| Formula | System | Functional | Remark | Fermi level at the +1/0 charge-state crossover, relative to the monolayer WS₂ VBM [eV] |
|---|---|---|---|---|
| an O dangling bond (backed by one Hf) near the interface of amorphous HfO2 on monolayer WS2 | 2.0 Å into the amorphous HfO2 from interface 1 | TASK | one site in one model; one charge is only metastable; the same calculation in HSE06 missed its lab check | -0.10 |